Calculations on the chlorine-fluorine complex with each atom occupying its own ruthenium vacancy in an off-centre position in hexagonal Ru (space group P6_3/mmc) (96-atom host supercell) with r2SCAN (remark: the two sharing one site, which wasn't tried, may be lower) yield a Cl–F distance in the lowest-energy configuration found of 2.56 Å.